Q: What does r2SCAN meta-GGA give for Co2Cu3AgAl4 (space group Amm2) (remark: doubtful: the cells may differ in a second way, such as a distortion that only some of them made, so their differences needn't come from the stated change)?
A: The energy of mixing ΔE_mix (reference states: CoCu2Al2 and CoAg2Al2, both in space group I4/mmm) is 23.91 meV atom⁻¹.

Task: estimate the GGA-PBEsol result for Co2CuAg3Al4 (space group Amm2) (remark: doubtful: the cell and its end members may not have kept one structure).
Answer: energy of mixing ΔE_mix (reference states: CoCu2Al2 and CoAg2Al2, both in space group I4/mmm) 14.68 meV atom⁻¹